Computed values

| Crystal | Space group | Case | Functional | Remark | Result |
|---|---|---|---|---|---|
| hydroxylated m-ZrO$_{2}$($\bar{1}$11) surface (4.5 bridging OH/nm²) | - | MoCl5 adsorbed on a full inhibitor layer of aniline (bound by aniline + OH* → C6H6N* + H2O; 2.3 per nm²), less one molecule per cell,, surface cell area 1.33 nm² | HSE06-D3(BJ)//r²SCAN+rVV10 | not checked against measurements; includes a rearrangement of the surface | molecular adsorption energy (negative if bound) -3.26 eV |
| GaN | P6$_{3}$mc, hexagonal | Cr_Ga at a c-type screw threading dislocation, screw dislocation, b = [0001], line parallel to b, lowest-energy core configuration found, 1 defect per 10.4 Å of dislocation length | HSE06 on r²SCAN geometries | not checked against measurements | most stable charge state (at the core, Fermi level at mid-gap) 1 e; most stable charge state (in the bulk, Fermi level at mid-gap) 1 e; transition level above the bulk valence band (+1/0, at the core) 1.85 eV; transition level above the bulk valence band (0/-1, at the core) 2.73 eV; transition level above the bulk valence band (+1/0, in the bulk) 2.01 eV; transition level above the bulk valence band (0/-1, in the bulk) 3.01 eV |
| a C dangling bond (backed by three Si) near the interface of SiO2 on the polar faces of 4H-SiC | - | 0.8 Å into the 4H-SiC from interface 2, the C face, (000-1), of 4H-SiC against SiO2, total charge 0, reaction: C• + H2 → C-H + H | r²SCAN+rVV10 | one path at one site in one model; the products have a lower arrangement; the same calculation in HSE06 missed its lab check | energy of the final state relative to the neutral dangling bond alone and H2 in the gas 0.29 eV |
| amorphous Si$_{3}$N$_{4}$ (NH$_{2}$: 4.3 nm⁻², NH: 4.3 nm⁻²) | - | O atom (bonded to C and Al; accepting 2 H bonds from N) of intact adsorbed AlMe2(OiPr), at a coverage of 0.86/nm² | r²SCAN ΔSCF on r²SCAN+rVV10 geometries | not checked against measurements; one small patch, and a learned potential made the glass; the surface is metastable, as it has a lower form | core-level O 1s binding-energy shift (relative to O bonded to C and Al in gaseous AlMe2(OiPr)) -2.08 eV; initial-state part of the O 1s shift (relative to O bonded to C and Al in gaseous AlMe2(OiPr)) -1.01 eV; final-state (screening) part of the O 1s shift (relative to O bonded to C and Al in gaseous AlMe2(OiPr)) -1.07 eV |
| adsorbed fluorine atom on a freestanding β-Sb monolayer | - | - | r²SCAN+rVV10 | such values missed their lab check | transition level above valence band (+1/0) 0.01 eV; transition level below conduction band (+1/0) 1.49 eV; transition level relative to the vacuum level (+1/0) -5.06 eV; transition level above valence band (0/-1) 0.73 eV; transition level below conduction band (0/-1) 0.77 eV; transition level relative to the vacuum level (0/-1) -4.34 eV |
| pseudomorphic Zn on TiN(111) with a full monolayer of O on the next N sites | - | - | r²SCAN+rVV10 | - | biaxial misfit strain (positive if stretched) (against its own hcp (0001)) 15.1 %; biaxial misfit strain (positive if stretched) (against fcc (111) at the same volume per atom) 9.8 % |
| 4H-SiC | - | interstitial iridium atom, μ$_{tot}$(q = 0) = 1 μB, μ$_{tot}$(q = -1) = 0 μB | DD-r²SCAN | from an extrapolated curve; such barriers missed their lab check, and real ones can be far lower | classical capture barrier from the configuration-coordinate curves (hole capture at charge -1) 2.37 eV |
| zinc blende Al0.83Sc0.17N with Lu on 2.08% of the cation sites | - | stress-free, one quasi-random Al39Sc8LuN48 cell | r²SCAN+rVV10 | - | mean Bader charge of Al 2.49 e; mean Bader charge of Sc 1.86 e; mean Bader charge of Lu 1.90 e; mean Bader charge of N -2.37 e |
| amorphous In-Ga-Zn oxide (In:Ga:Zn = 1:2:1) | - | Ga atom (bonded to 5 O at 1.82 to 2.18 Å), defect-free, quenched sample 2 | LAK on r²SCAN geometries | such values missed their lab check; a learned potential made the glass | quadrupole coupling C_Q of ⁷¹Ga -30.5 MHz |
| aqueous oxidation of the Si-H bond of Si(OSiH3)3-H (a cluster model of silicon's native oxide) by HOCl | - | multistep oxidation in 1 M etchant with 3 extra explicit solvent waters | PBE0-D3(BJ)/SMD//B3LYP-D4 | this method missed its lab check | Gibbs energy barrier at 25 °C (largest rise from the reactants or any minimum reached first) 101.5 kJ/mol; log10 of the Eyring rate per bond in s⁻¹ (25 °C, 1 mol/L of etchant) -5.0 |
| a regular Si-O bond near the interface of SiO2 on the polar faces of GaN | - | 1.3 Å into the amorphous SiO2 from interface 1, the Ga face, (0001), of GaN against SiO2, total charge 0, reaction: Si-O + H2O → Si-OH + H-O | HSE06 | one path at one site in one model; an end point may not be fully relaxed; the path dips below its end; the products have a lower arrangement; not checked against measurements | reaction energy (final less initial state) 0.28 eV |
| CH$_{3}$OH(ads) on NiSi(111) with Ni/Si termination | - | - | r²SCAN+rVV10//rev-vdW-DF2 | the same calculation in rev-vdW-DF2 missed its lab check | adsorption energy (negative if bound) -1.04 eV; formation energy (against CH4(g), H2O(g) and H2(g)) 0.24 eV |
| gas-phase reaction GeH3(NHtBu) → GeH3 + NHtBu | - | - | ωB97M-V//PBE0-D3(BJ) | not checked against measurements | bond dissociation enthalpy at 298 K 320.8 kJ/mol; Gibbs energy of reaction at 298 K and 1 bar 269 kJ/mol; Gibbs energy of reaction at 500 K and 1 bar 234 kJ/mol; Gibbs energy of reaction at 700 K and 1 bar 198 kJ/mol |
| the gas-phase dissociation MoSF3 → MoF3 + S | - | - | CCSD(T)//ωB97X-D3(BJ) | not checked against measurements; some of this molecule's thresholds have a large triples correction | bond dissociation energy at 0 K 3.86 eV |
| amorphous Al2O3 with 7.2 OH per nm² | - | reaction OH* + OctSH → C8H17S* + H2O (OctSH = 1-octanethiol), 2.22 nm² cell, gas at 10 Pa | transition-state theory on r²SCAN+rVV10 | this method missed its lab check on sticking probabilities; a lower path may exist; one patch of a glass that a learned potential made; the slab has a lower form | log10 of the net rate per site in s⁻¹, ignoring competing reactions (150 °C) -1.2; log10 of the net rate per site in s⁻¹, ignoring competing reactions (250 °C) -1.5; log10 of the net rate per site in s⁻¹, ignoring competing reactions (350 °C) -1.8; log10 of the net rate per site in s⁻¹, ignoring competing reactions (450 °C) -2.0 |
| isolated neutral Mg–As diatomic system | - | in the lowest electronic state located | scalar-relativistic r²SCAN | - | energy of the next electron configuration found above the lowest (0.2 Å apart) 0.17 eV; energy of the next electron configuration found above the lowest (1.3 Å apart) 0.94 eV; energy of the next electron configuration found above the lowest (1.4 Å apart) 0.53 eV; energy of the next electron configuration found above the lowest (1.5 Å apart) 0.11 eV; energy of the next electron configuration found above the lowest (1.6 Å apart) 0.29 eV; energy of the next electron configuration found above the lowest (1.8 Å apart) 0.98 eV |
| bare W(110) | - | reaction MoCl5 → MoCl4* + Cl* at a full inhibitor layer of butyltrihydroxysilane (bound by Si(nBu)(OH)3 → SiC4H11O3* + ½ H2; 5.4 per nm²), 1.48 nm² cell, gas at 10 Pa | transition-state theory on rev-vdW-DF2//r²SCAN+rVV10 | not checked against measurements; each molecule is taken to wait as the bound ion; from a constrained structure, not a true saddle; the adsorbed precursor is ionized, so this holds only at about one per cell; the inhibitors move aside, over an unknown barrier; with estimated vibrations | log10 of the rate constant of the reaction from the adsorbed state in s⁻¹ (400 °C) -31.6 |
| wurtzite GaN with B on 8.33% of the cation sites | - | (0001) film at +2% biaxial strain, one quasi-random Ga44B4N48 cell | r²SCAN+rVV10 | not checked against measurements | longitudinal sound speed along c at open circuit 8.13 km/s |
| the aqueous cleavage of the Ge-O bond of Ge(GeH3)3-OH (a cluster model of germanium) by HF | - | 3 further explicit waters, etchant at 1 mol/L, direct path with no adduct | ωB97M-V/SMD//B3LYP-D4 | this method missed its lab check | Gibbs energy of the reactant complex relative to the separated reactants (25 °C) 13.4 kJ/mol; Gibbs energy of the transition state relative to the separated reactants (Ge-F forms, Ge-O breaks and 4 H transfers, 25 °C) 74.5 kJ/mol; Gibbs energy of the product complex relative to the separated reactants (25 °C) 5.9 kJ/mol |
| wurtzite GaN with B on 16.7% of the cation sites | - | (0001) film at +2% biaxial strain, one quasi-random Ga40B8N48 cell, uniform polarization reversal through the layered hexagonal structure | r²SCAN+rVV10 | - | volume per cation site (at the transition state) 21.72 Å³; c/a ratio (at the transition state) 1.633; computed band gap (at the transition state) 1.85 eV |
| amorphous multicomponent oxide with In, Ga and Zn cations in a mole ratio of 1:4:1 | - | H atom (neighbours Ga at 1.59 Å (which has 3 O), Ga at 1.99 Å (5 O); nearest O at 2.46 and 2.62 Å) at an O vacancy holding one H (charge +1; as H on metal; the missing O was bonded to 3 Ga; nearest metals Ga at 1.8 Å, Ga at 2.0 Å, Ga at 2.1 Å, Ga at 2.8 Å and Ga at 3.4 Å) | LAK on r²SCAN geometries | such values missed their lab check, which had only other elements; a learned potential made the glass | quadrupole coupling C_Q of ²H 0.087 MHz; field-gradient asymmetry η 0.18 |
| twofold-coordinated O with a dangling bond (bonded to two Al) near the a-Al$_{2}$O$_{3}$/monolayer-MoS$_{2}$ interface | - | in the amorphous Al$_{2}$O$_{3}$, 1.2 Å away from interface 1 | TASK | one site in one model; a metastable level in HSE06; the defect moves or rebonds away from this site; includes a wider rearrangement of the stack; not converged with the cell's size; its depth differs with its charge; the same calculation in HSE06 missed its lab check | transition level above valence band of monolayer MoS2 (+1/0) 0.51 eV |
| wurtzite AlN | P63mc | Si on Al's site, net spin 1 μB at charge 0 and 0 μB at charge -1 | DD-r²SCAN | one charge is never the lowest (negative U); a lower electronic state was found; such values missed their lab check | vertical photoionization energy (electron release from charge -1) 2.63 eV; vertical emission energy if radiative (hole capture at charge -1) 4.02 eV |
| amorphous multicomponent oxide with In, Ga and Zn cations in a mole ratio of 5:1:6 | - | O atom (bonded to 2 In and 2 Zn; 3.10 Å from the defect) at interstitial H (charge -1; as a hydroxyl; nearest metals Zn at 2.4 Å, Zn at 2.5 Å, In at 2.7 Å, Zn at 2.9 Å and Zn at 3.3 Å) | HSE06 on r²SCAN geometries | such values missed their lab check; a learned potential made the glass; it may ionize in a larger cell; metals trap two of the electrons, and in HSE06 such forms are almost never as stable as charge +1; the sign means little, as η is near 1 | quadrupole coupling C_Q of ¹⁷O 1.01 MHz |